- Heusler Co2FeSi, +3% uniaxial strain along [111]: DFT-LDA orbital contribution to the magnetic moment of the most magnetic element 0.097 μB, strain energy Es 9.052 meV/atom, σ (uniaxial, tension positive) 9.361 GPa
- YMnRh2 in P4/mmm: WC orbital contribution to the magnetic moment of the most magnetic element 0.024 μB
- AlMnNb in P63/mmc: DFT-LDA orbital contribution to the magnetic moment of the most magnetic element 0.047 μB, Poisson's ratio (Voigt–Reuss–Hill average) 0.335, longitudinal sound velocity vl (polycrystalline) 6.088 km/s, transverse acoustic velocity vT in polycrystalline form 3.032 km/s, elastic-constant Debye temperature TD 418.8 K
- nickel, +1.5% biaxial strain in the (110) plane, other dimensions held: DFT-LDA orbital contribution to the magnetic moment of the most magnetic element 0.048 μB, strain energy Es 7.723 meV/atom, average in-plane stress (tensile positive) 8.292 GPa
- Fe2NNiPt in P4/mmm: rVV10 orbital contribution to the magnetic moment of the most magnetic element 0.045 μB, Poisson's ratio (Voigt–Reuss–Hill average) 0.327, longitudinal sound velocity vl (polycrystalline) 5.388 km/s, transverse acoustic velocity vT in polycrystalline form 2.730 km/s, elastic-constant Debye temperature TD 402.7 K
- CrFe4Rh in F-43m, +2.25% biaxial strain in the (001) plane: r2SCAN meta-GGA (remark: doubtful) orbital contribution to the magnetic moment of the most magnetic element -0.036 μB, strain energy Es 11.70 meV/atom, average in-plane stress (tensile positive) 6.018 GPa
- CrFe5Al2 in I4/mmm: DFT-LDA orbital contribution to the magnetic moment of the most magnetic element 0.018 μB, Poisson's ratio (Voigt–Reuss–Hill average) 0.286, longitudinal sound velocity vl (polycrystalline) 7.217 km/s, transverse acoustic velocity vT in polycrystalline form 3.952 km/s, elastic-constant Debye temperature TD 597.1 K
- CoRh3 in Pm-3m, -1.5% uniaxial strain along [110]: DFT (PBEsol) orbital contribution to the magnetic moment of the most magnetic element 0.083 μB, strain energy Es 3.901 meV/atom, σ (uniaxial, tension positive) -6.187 GPa
- Co2PtPd in Pmmm: DFT (PBEsol) orbital contribution to the magnetic moment of the most magnetic element 0.078 μB
- CoInTaTi in P4mm, on the lattice of HfTiCoIn: DFT (PBEsol) orbital contribution to the magnetic moment of the most magnetic element 0.053 μB
- Fe3Al in Fm-3m, -0.75% uniaxial strain along [110]: DFT-LDA orbital contribution to the magnetic moment of the most magnetic element 0.037 μB, strain energy Es 0.606 meV/atom, σ (uniaxial, tension positive) -1.895 GPa
- RhPtNiGa in F-43m, +2.25% biaxial strain in the (110) plane, other dimensions held: DFT (PBEsol) orbital contribution to the magnetic moment of the most magnetic element 0.050 μB, strain energy Es 19.40 meV/atom, average in-plane stress (tensile positive) 10.13 GPa